Computed values

Task: estimate the TASK on r2SCAN geometries result for rhombohedral InGaZnO4 (R3m) with Si substituting for 25% of the Ga (3.1×10²¹ dopants per cm³) (crystal with Ga and Zn in separate layers, periodic array of neutral dopants, at the undoped r2SCAN lattice, no spin-orbit coupling) (remark: the same calculation in HSE06 missed its lab check).
Answer: cc component of the optical mass tensor for undoped host bands rigidly filled to the same electron density 1.07 m₀ and conductivity effective mass perpendicular to c (pristine host, rigid-band model, same electron density) 0.549 m₀